First-principles data

Formula, Space group, Theory, Remark, Formation energy [eV/atom], experimental value
monoclinic BaSrMg4As4, "C2/m, no. 12", PET-OMAD-S (machine-learned potential), -, -0.94, -
orthorhombic ZnAg2SiS4, "Pmn2_1, no. 31", SevenNet-l3i5 (machine-learned potential), -, -0.49, -
tetragonal Sc2NbSi2, "P4/mbm, no. 127", r2SCAN+SOC, -, -0.72, -
cubic AuSnBi, "F-43m, no. 216", RPA@r2SCAN, doubtful: it includes the strain energy of another functional's geometry, 0.02, -
tetragonal Nb5Mo3, "P4/mmm, no. 123", r2SCAN, -, -0.12, -
rhombohedral CsHSe, "R3m, no. 160", r2SCAN, -, -0.85, CsHSe (Pm-3m): formation enthalpy = -36.7 kcal/mol (298 K)
elpasolite Cs2AgScBr6, -, PBEsol, -, -1.65, -
CoSn, P63/mmc, RPA@r2SCAN, -, 0.01, CoSn (P6/mmm): formation enthalpy = -7 kcal/mol (298 K)
monoclinic NaAgNb6O16, "C2, no. 5", PBEsol, -, -2.52, -
trigonal ordered Ga0.875Al0.125Se, "P3m1, no. 156", rVV10, -, -0.58, -
orthorhombic ordered SnS0.4Se0.6, "Immm, no. 71", PBEsol, -, -0.45, -
tetragonal W2RuPt, "P4/mmm, no. 123", PET-OMAD-S (machine-learned potential), -, -0.15, -
orthorhombic Y2WN4, "Fddd, no. 70", LDA, -, -1.52, -
orthorhombic InGa4As4Sb, "Imm2, no. 44", PBEsol, -, -0.23, -
RuPdZn2, P4/mmm, WC, doubtful: it includes the strain energy of another functional's geometry, -0.20, -
tetragonal KBiW2O8, "I-4, no. 82", LDA, doubtful: it includes the strain energy of another functional's geometry, -2.27, -
InSnO2, R-3m, LDA, -, -1.55, -
tetragonal Ta2WNb2, "I4mm, no. 107", mBEEF, doubtful: it includes the strain energy of another functional's geometry, -0.02, -
ZrTa2N, P4/nmm, rSCAN, doubtful: it includes the strain energy of another functional's geometry, -0.96, -
monoclinic Mg2Bi2O7, "C2/m, no. 12", SCAN+rVV10, -, -1.51, -
tetragonal TiRh2Cu, "P4/mmm, no. 123", vdW-DF3-opt1, -, -0.57, -
Hf3MoN, Pm-3m, WC, doubtful: it includes the strain energy of another functional's geometry, -0.71, -
hexagonal RbCuTe, "P-6m2, no. 187", r2SCAN, -, -0.70, -
trigonal Ti3Co2Cu, "P-3m1, no. 164", PET-OMat-S (machine-learned potential), -, -0.27, -
orthorhombic Ag2ZnPbS2Te2, "Fmm2, no. 42", PET-OMAD-S (machine-learned potential), -, -0.17, -
tetragonal HfTeH2, "I4mm, no. 107", PET-OMat-S (machine-learned potential), -, -0.54, -
cubic Au3AsSe4, "P-43m, no. 215", r2SCAN, -, 0.18, -
cubic Nb6IrNi, "Pm-3, no. 200", LDA, -, -0.24, -
trigonal CaMg5Sb4, "P-3m1, no. 164", PET-MAD-S 1.6 (machine-learned potential), -, -0.69, -
cubic Hf3InN, "Pm-3m, no. 221", MS-B86bl, -, -0.71, -
hexagonal Y2Zn2Te, "P-6m2, no. 187", PBEsol, -, -0.80, -
MgZnSSe, P4/mmm, r2SCAN, -, -1.08, -